DFT results

Q: What does RPBE give for a sheet of Pt4Te3SSe4 (remark: doubtful: it includes the strain energy of another functional's geometry)?
A: The energy of mixing from PtSSe and PtTeSe as such sheets is -4.311 meV/atom.